Cs2YbCl4 in I4/mmm, #139 was studied in r2SCAN, where its lowest zone-center optical phonon frequency (negative if imaginary) equals 38.52 cm⁻¹.

Within PET-OMAD-S (machine-learned potential), ordered HfSiSe0.5S0.5 in P4mm, #99 is found to have a lowest zone-center optical phonon frequency (negative if imaginary) of 93.73 cm⁻¹.

Rb2TeO3 in P321 (+1.5% biaxial strain in the (0001) plane) was studied in r2SCAN, where its lowest zone-center optical phonon frequency (negative if imaginary) equals 58.55 cm⁻¹.

K2NiF4-type Ba2PbO4 was studied in r2SCAN, where its lowest zone-center optical phonon frequency (negative if imaginary) equals 72.08 cm⁻¹, its mean high-frequency relative permittivity equals 4.630 and its n_avg (long-wavelength limit, mean over directions) equals 2.152.